DFT results

K2CaC2O6 [R-3m], -3% biaxial strain in the (0001) plane / DFT (r2SCAN) / cell parameter a 5.234 Å / c-axis lattice parameter 18.66 Å / ρ 2.682 g/cc / average nearest-neighbor distance ⟨d_NN⟩ 1.652 Å / shortest K–neighbor distance in the first coordination shell 2.777 Å / longest K bond length in the first coordination shell 2.871 Å; vs expt.: unstrained K2CaC2O6 (buetschliite, R-3m): density 2.61 g/cm³; unstrained K2CaC2O6 (bütschliite, R-3m): a = 5.38, c = 18.12 Å
Cd4SSeTe2 [R3m], +1.5% biaxial strain in the (0001) plane / DFT (PBE) / cell parameter a 4.554 Å / c-axis lattice parameter 43.47 Å / ρ 5.205 g/cc / average nearest-neighbor distance ⟨d_NN⟩ 2.713 Å / shortest Te–neighbor distance in the first coordination shell 2.828 Å / longest Te bond length in the first coordination shell 2.862 Å
Rb3Ge3Br2ClI6 [Cm], -0.75% biaxial strain in the (001) plane / DFT (PBEsol) / cell parameter a 13.35 Å / lattice constant b 8.193 Å / c-axis lattice parameter 10.06 Å / ρ 4.329 g/cc / average nearest-neighbor distance ⟨d_NN⟩ 2.866 Å / shortest Br–neighbor distance in the first coordination shell 2.533 Å
Sc2YN3 [P-3m1], -0.5% biaxial strain parallel to (0001) / DFT (PBEsol) / cell parameter a 3.240 Å / c-axis lattice parameter 15.99 Å / ρ 5.046 g/cc / average nearest-neighbor distance ⟨d_NN⟩ 2.281 Å / shortest Y–neighbor distance in the first coordination shell 2.361 Å / longest Y bond length in the first coordination shell 2.361 Å
Sn5S2SeTe2 [I4mm], pressurized to 6 GPa / DFT (PBE) / cell parameter a 4.195 Å / c-axis lattice parameter 29.70 Å / ρ 6.301 g/cc / average nearest-neighbor distance ⟨d_NN⟩ 2.835 Å / shortest Te–neighbor distance in the first coordination shell 2.965 Å / longest Te bond length in the first coordination shell 3.120 Å
Zn5Cd2S6Se [R3m] / DFT (PBE) / cell parameter a 3.958 Å / c-axis lattice parameter 68.84 Å / ρ 4.391 g/cc / average nearest-neighbor distance ⟨d_NN⟩ 2.397 Å
ReMoSe4, 2D slab / DFT (PBE) / cell parameter a 3.247 Å / lattice constant b 5.783 Å / average nearest-neighbor distance ⟨d_NN⟩ 2.523 Å / out-of-plane distance between the outermost atoms 3.577 Å
TlFeW2O8 [P2/c] / PBE+U / cell parameter a 11.10 Å / lattice constant b 5.862 Å / c-axis lattice parameter 5.109 Å / conventional-cell β 90.90 deg